DFT results

r2SCAN+rVV10, against HSE06's band edges run on KNa2Sb (Fm-3m), interstitial H finished: donor transition level below the conduction band minimum = 0.36 eV, energy of the defect's acceptor level (E_VBM = 0) = 1.17 eV, depth of the defect's deepest level from the nearer band edge = 0.36 eV, H⁺ interstitial formation energy at the valence band edge = 0.84 eV
a hydrogen-like model (on r2SCAN's band mass) run on CuInSnSe4 (I-4), Ga_i (remark: a hydrogen-like estimate) finished: donor transition level below the conduction band minimum = 0.01 eV
r2SCAN+rVV10, against HSE06's band edges run on HfMo2O8 (P-31c), As on Mo's site finished: donor transition level below the conduction band minimum = 3.16 eV, energy of the defect's acceptor level (E_VBM = 0) = 1.52 eV, depth of the defect's deepest level from the nearer band edge = 1.52 eV
a hydrogen-like model (on r2SCAN's band mass) run on ZnIn4P4S (R3m), interstitial Cu (remark: a hydrogen-like estimate) finished: donor transition level below the conduction band minimum = 0.01 eV, depth of the defect's deepest level from the nearer band edge = 0.01 eV
r2SCAN+rVV10, against HSE06's band edges run on Sb4Se3S3 (Pmc2_1), N_i finished: donor transition level below the conduction band minimum = 1.04 eV, energy of the defect's acceptor level (E_VBM = 0) = 0.45 eV, depth of the defect's deepest level from the nearer band edge = 0.45 eV
r2SCAN+rVV10, against HSE06's band edges run on MgZn4Te5 (P3m1), Tl_Mg finished: donor transition level below the conduction band minimum = 1.15 eV, energy of the defect's acceptor level (E_VBM = 0) = 1.14 eV, depth of the defect's deepest level from the nearer band edge = 1.14 eV
r2SCAN+rVV10, against HSE06's band edges run on uzonite (As4S5), F_i finished: donor transition level below the conduction band minimum = 1.56 eV, energy of the defect's acceptor level (E_VBM = 0) = 0.96 eV, depth of the defect's deepest level from the nearer band edge = 0.96 eV
r2SCAN, against HSE06's band edges run on Ca2Ge7O16 (P-4b2), Fe on Ge's site finished: donor transition level below the conduction band minimum = 3.45 eV, energy of the defect's acceptor level (E_VBM = 0) = 2.70 eV, depth of the defect's deepest level from the nearer band edge = 2.36 eV
r2SCAN, against HSE06's band edges run on monoclinic Dy2O3, N_i (remark: 4f levels left out) finished: donor transition level below the conduction band minimum = 3.31 eV, energy of the defect's acceptor level (E_VBM = 0) = 2.60 eV, depth of the defect's deepest level from the nearer band edge = 2.60 eV
r2SCAN, against HSE06's band edges run on arsenopyrite-type IrN2, Na_i finished: donor transition level below the conduction band minimum = 0.10 eV, depth of the defect's deepest level from the nearer band edge = 0.10 eV
r2SCAN, against HSE06's band edges run on Ga4SnO8 (C2/m), F_i finished: donor transition level below the conduction band minimum = 2.69 eV, energy of the defect's acceptor level (E_VBM = 0) = 1.62 eV, depth of the defect's deepest level from the nearer band edge = 1.62 eV
r2SCAN, against HSE06's band edges run on coesite (SiO2) (C2/c), Se_i finished: donor transition level below the conduction band minimum = 5.01 eV, energy of the defect's acceptor level (E_VBM = 0) = 5.02 eV, depth of the defect's deepest level from the nearer band edge = 2.69 eV